Computed values

compound, symmetry, system, experiment, theory, remark, result
Ba2MgTe3, Pnma, -, -, DFT-r2SCAN, -, bulk elastic modulus 31 GPa
rocksalt titanium carbide, Fm-3m, -, "density 4.91 g/cm³ (cubic fcc), cohesive energy 7.1 eV per atom (cubic, atomization energy from thermochemical data at 298 K)", DFT-r2SCAN, -, theoretical density 4.91 g/cm3; cohesive energy of the solid 7.12 eV per atom; density of states at the Fermi energy 0.123 per eV per atom
LaBe3CoAlO7, P31c, -, -, r²SCAN+U, -, theoretical density 4.85 g/cm3; signed distance to the hull of all other phases (positive above) 83 meV atom⁻¹
Mo5Pd3, C2/m, no spin, -, DFT-r2SCAN, -, cell volume per atom 15 Å³ per atom
tetragonal HfTa2Au, P4/nmm, -, -, DFT-r2SCAN, -, heat of formation -0.2 eV per atom
tetragonal Mg3Cu2, P4/mbm, -, -, DFT-r2SCAN, -, cell volume per atom 17 Å³ per atom
chalcostibite copper antimony disulfide, -, "scheme: MBD-FI, parts: layers", -, HSE06 without dispersion (on r²SCAN+D4's structures), -, HSE06 exfoliation energy without dispersion correction 24.6 meV/Å²
monoclinic Rb2MgB2O5, C2, -, -, "r²SCAN+U, scaled to measurement", -, Mn²⁺ emission energy (r2SCAN+U) 2.13 eV
Ba6Ta5O18, R-3m, -, -, DFT-r2SCAN, -, elastic shear modulus 70 GPa; E-modulus 179 GPa
hexagonal Co3Ni (0001) surface, P6_3/mmc, -, -, DFT-r2SCAN, -, meta-GGA (r2SCAN) adsorption energy for *O -0.30 eV
HgGa2O4, Fd-3m, -, -, DFT-r2SCAN, -, cell volume per atom 12 Å³ per atom
cubic Rb2Ba2Te3, I2_13, -, -, DFT-HSE06, -, calculated Eg (direct) 2.93 eV
TlMg2AlTe4, I-42m, -, -, r²SCAN+rVV10, -, heat of formation -0.7 eV per atom
orthorhombic TlCuThSeS2 (0 1 0) surface, Cmcm, -, -, DFT-r2SCAN, -, surface energy γ 0.1 J m-2
orthorhombic barium metatantalate, Cmcm, -, -, DFT-r2SCAN, without LO-TO splitting, highest Γ-point phonon frequency 918 cm^-1
hexagonal La3AgSiSe7, P6_3, -, -, "r²SCAN+rVV10, without spin-orbit coupling, over all directions", -, electron band mass 1.03 m0
trigonal YAgTe2, P-3m1, -, -, r²SCAN+rVV10, -, cell volume per atom 31 Å³ per atom
trigonal Li2UN2, P-3m1, -, -, r²SCAN+D4, -, elastic shear modulus 77 GPa; E-modulus 193 GPa
tetragonal KIr2Ge2 (0 0 1) surface, I4/mmm, slab: large, -, the study of adsorption in BEEF-vdW (on RPBE's structures), -, standard deviation of the hydrogen adsorption energy over the BEEF-vdW ensemble 0.13 eV; BEEF-vdW ensemble standard deviation of the CO adsorption energy 0.16 eV; BEEF-vdW ensemble uncertainty in the adsorption energy difference between H and CO 0.09 eV
monoclinic Y2CdGa3Ge (1 0 -5) surface, P2_1/m, -, -, DFT-r2SCAN, -, work function 4.0 eV
Mg13Cd7Zn14SnSe35, P1, -, -, DFT-HSE06, -, calculated band-gap energy (incl. SOC) 1.35 eV; theoretical density 4.50 g/cm3; signed distance to the hull of all other phases (positive above) 28 meV atom⁻¹
orthorhombic Cr2Zr2SiO12, Pbcn, -, -, BEEF-vdW, -, heat of formation -2.5 eV per atom
monoclinic BaPbSe2, C2/c, -, -, HSEsol, -, calculated band gap 2.1 eV
tetragonal DyCo2B2, I4/mmm, -, -, DFT-r2SCAN, 4f moments left out, net magnetization 0.0 μB per atom